Calculated properties

Calculations on neutral interstitial tungsten in ordered W0.25Mo0.75S0.75Se1.25 in P3m1 (36-atom host supercell) with PBE+D3(BJ) (remark: doubtful: the cells may differ in a second way, such as a distortion that only some of them made, so their differences needn't come from the stated change) yield a calculated gap between filled and empty levels of 0.000 eV. With DFT (PBEsol), we obtain for neutral antisite sulfur on the lead sublattice in galena (PbS) in Fm-3m (32-atom host supercell) a calculated gap between filled and empty levels of 0.000 eV. With DFT-LDA, we obtain for substitutional oxygen on the fluorine site (site 5 of 6) in NaAgF2 (sodium silver fluoride) in Pm (dopant: O, 8.33%) a calculated gap between filled and empty levels of 0.203 eV. With r2SCAN meta-GGA, we obtain for substitutional tantalum on the zirconium site (6-fold site) in ordered ZrS0.5SeTe0.5 in P3m1 (1 out of 8) a calculated gap between filled and empty levels of 0.000 eV. Calculations on a neutral interstitial fluorine atom in Cu2O (copper oxide) in Pn-3m (24-atom host supercell) with HSE06 hybrid DFT yield a calculated gap between filled and empty levels of 0.000 eV and a largest spin moment on one atom of 0.176 μB. With HSE03, we obtain for a neutral interstitial hydrogen atom in ILi4N in R-3m (24-atom host supercell) a calculated gap between filled and empty levels of 0.000 eV. Calculations on substitutional iron on the gallium site in GaAs (gallium arsenide) in P3m1 (1 out of 18) with DFT (PBE) (remark: doubtful: the moment doesn't fit the electron count, so bands are partly filled on this k-mesh) yield a calculated gap between filled and empty levels of 0.000 eV. With TPSS, we obtain for Sn substituting for In (site 1 of 2) in InGaAlSb3 in P1 (1 in 4) a calculated gap between filled and empty levels of 0.000 eV. Calculations on PdTe2 (palladium telluride) in Pa-3 with DFT-LDA (remark: doubtful) yield a calculated gap between filled and empty levels of 0.090 eV. With PBE+D3(BJ), we obtain for a neutral vacancy on the selenium sublattice (site 5 of 6) in ordered Hf0.75Zr0.25Se1.5Te0.5 in Pm (24-atom host supercell) (remark: doubtful: the moment doesn't fit the electron count, so bands are partly filled on this k-mesh) a calculated gap between filled and empty levels of 0.000 eV. With r2SCAN meta-GGA, we obtain for ordered Mg0.5Hg0.5Se0.5Te0.5 in R3m a calculated gap between filled and empty levels of 0.067 eV. Calculations on PdPtS2Se2 in P21 with DFT (PBE) yield a calculated gap between filled and empty levels of 0.156 eV. With PBE+D3(BJ), we obtain for Sb2Se2Te in R-3m a calculated gap between filled and empty levels of 0.138 eV. With DFT (PBE), we obtain for a neutral As-on-P antisite (site 2 of 3) in Ga6P3AsSb2 in Pm (24-atom cell) a calculated gap between filled and empty levels of 0.066 eV. With DFT-LDA, we obtain for substitutional gallium on the silicon site (site 2 of 4) in ordered Ge0.3Si0.7 in Imm2 (dopant: Ga, 14.3%) a calculated gap between filled and empty levels of 0.000 eV. Calculations on a neutral Si vacancy (next to 2 Ge and 2 Si) in GeSi3 in C2/m (32-atom cell) with GFN1-xTB (tight binding) yield a calculated gap between filled and empty levels of 0.000 eV. Calculations on a neutral vacancy on the cobalt sublattice in CoAs2 (cobalt arsenide) in P-1 (36-atom host supercell) with revPBE yield a calculated gap between filled and empty levels of 0.000 eV. With PW91, we obtain for substitutional antimony on the silicon site in FeSi-type RuSi in P213 (1 out of 16) a calculated gap between filled and empty levels of 0.000 eV. With rev-vdW-DF2, we obtain for neutral antisite tellurium on the germanium sublattice (next to 6 Te) in Ge2SeSnTe2 in P3m1 (24-atom host supercell) (remark: doubtful: the moment doesn't fit the electron count, so bands are partly filled on this k-mesh) a calculated gap between filled and empty levels of 0.000 eV. Calculations on In2AlAs3 (indium aluminum arsenide) in P3m1 with DFT (PBEsol) yield a calculated gap between filled and empty levels of 0.173 eV. With DFT (PBEsol), we obtain for substitutional iron on the indium site in ordered Al0.25In0.75As in P-43m (1 out of 12) (remark: doubtful: the moment doesn't fit the electron count, so bands are partly filled on this k-mesh) a calculated gap between filled and empty levels of 0.000 eV. With DFT-LDA, we obtain for neutral antisite bismuth on the selenium sublattice (3-fold site) in BiSbSeTe2 in P1 (30-atom host supercell) a calculated gap between filled and empty levels of 0.000 eV. With r²SCAN+rVV10, we obtain for neutral antisite selenium on the tellurium sublattice (site 1 of 3) in ordered MoS0.25SeTe0.75 in P3m1 (48-atom host supercell) a calculated gap between filled and empty levels of 0.144 eV. With r²SCAN0, we obtain for Hf substituting for Ta in Li2TaSbO6 in R3 (1 in 4) a calculated gap between filled and empty levels of 0.000 eV, a net spin moment of the cell of 1 μB and a largest spin moment on one atom of 0.166 μB. Calculations on substitutional bismuth on the silicon site (site 2 of 3) in ordered Sn1.5Si1.5N4 in Pm (1 out of 6) with WC yield a calculated gap between filled and empty levels of 0.000 eV. With PBEsol+U, we obtain for substitutional bismuth on the tungsten site in 2H-Se2W (1 out of 8) a calculated gap between filled and empty levels of 0.000 eV. With WC, we obtain for NbAs in I41md (remark: doubtful) a calculated gap between filled and empty levels of 0.099 eV. Calculations on substitutional nitrogen on the oxygen site (site 2 of 2) in ordered Ba0.5Sr0.5TiO3 in I4mm (dopant: N, 8.33%) with mBJ yield a calculated gap between filled and empty levels of 1.525 eV. Calculations on P substituting for Si (next to 1 Ge and 3 Si) in SiGe in R3m (under +0.5% of biaxial strain in the (0001) plane ({111} on the underlying cubic axes), 25% P) with PW91 yield a calculated gap between filled and empty levels of 0.000 eV. Calculations on substitutional chlorine on the tellurium site in ordered GaTe0.25Se0.5S0.25 in P2/m (dopant: Cl, 12.5%) with PBE+D3(BJ) yield a calculated gap between filled and empty levels of 0.000 eV. Calculations on substitutional antimony on the molybdenum site (site 2 of 2) in ordered W0.5Mo0.5SSe in Pm (1 out of 4) with HSE03 (remark: doubtful: the step to a band edge, which was taken from another method's bands, may not hold here) yield a calculated gap between filled and empty levels of 0.000 eV. Calculations on vacancy-ordered double perovskite Br6Rb2Sn with HSE06@PBE yield a calculated gap between filled and empty levels of 2.317 eV.